Q: What does r²SCAN give for Rb4AuO4 (space group I4/m)?
A: The site moments (Au) is 0.24 μB and the site moments (O) is 0.16 μB.

Task: estimate the r2SCAN+U result for TlHg2UI6 (space group R-3).
Answer: sizes of spin moments (with spin-orbit coupling, U) 1.43 μB